{"formula": "orthorhombic gallium monoxide", "sg": "Immm", "case": "(010) surface plane, 9.9 Å thin film", "xc": "r2SCAN+D3(BJ)", "ionization potential [eV]": 5.5}
{"formula": "orthorhombic CuAsTe3", "sg": "Cmc2_1", "case": "(110) surface plane, 12.4 Å thin film", "xc": "HISS", "ionization potential [eV]": 4.9}
{"formula": "monoclinic BeZnS2", "sg": "Cm", "case": "(11-20) surface plane, 3.6 Å thin film", "xc": "HSE06", "ionization potential [eV]": 7.3}
{"formula": "SrGeV2O8", "sg": "C2/m", "case": "(100) surface, 12.6 Å film", "xc": "r2SCAN", "ionization potential [eV]": 6.6}
{"formula": "orthorhombic CoAsO4", "sg": "Imma", "case": "(110) surface plane, 6.0 Å thin film", "xc": "HSE06", "ionization potential [eV]": 7.8}
{"formula": "monoclinic PdN2O6", "sg": "P2_1/c", "case": "nanosheet, 1L nanosheet", "xc": "optB88-vdW", "ionization potential [eV]": 7.2}
{"formula": "Pt3NiO8", "case": "nanosheet", "xc": "HSE06", "ionization potential [eV]": 8.6}
{"formula": "tetragonal Ba3ZnN2O", "sg": "P4/mmm", "case": "(110) surface plane, 14.4 Å thin film", "xc": "TASK", "ionization potential [eV]": 1.9}
{"formula": "orthorhombic RbInPo", "sg": "Cmcm", "case": "(001) surface plane, 8.3 Å thin film", "xc": "HSE06", "ionization potential [eV]": 3.7}
{"formula": "orthorhombic AgCoCl3", "sg": "Cmc2_1", "case": "nanosheet, 2L", "xc": "rVV10", "remark": "not the ground state", "ionization potential [eV]": 6.3}
{"formula": "tetragonal GaAl4As5", "sg": "I-4m2", "case": "(100) surface plane, 6.0 Å thin film", "xc": "PBEsol", "ionization potential [eV]": 5.3}
{"formula": "MgHgS2", "case": "(010)-oriented film, slab thickness of about 9 Å, indexed in the ordered cell, Hg atoms nearest the surface replaced with Zn", "xc": "HSE06", "ionization potential [eV]": 6.7}
{"formula": "Bi5SbS3Te6", "case": "nanosheet", "xc": "LDA", "remark": "doubtful", "ionization potential [eV]": 5.4}
{"formula": "rhombohedral MgVN2", "sg": "R-3m", "case": "(10-10) surface plane, 6.7 Å thin film", "xc": "HISS", "remark": "doubtful: this k-mesh is coarse for a metal", "ionization potential [eV]": 5.0}
{"formula": "KCd2F5", "sg": "Immm", "case": "(100) surface, 7.0 Å film", "xc": "PBEsol", "ionization potential [eV]": 7.1}
{"formula": "W2MoS4Te2", "case": "neutral sulfur vacancy (site 4 of 4) in a sheet, 27-atom supercell", "xc": "HSEsol", "remark": "doubtful", "ionization potential [eV]": 4.7}